Crystal  Space group  Method  Remark  Formation energy referenced to the Ibam phases of SiS2 and SiTe2 [meV/atom]
SiTeS  Ima2  PET-OMat-S+D3(BJ) (machine-learned potential)  doubtful: the cell and its end members may not have kept one structure  40.00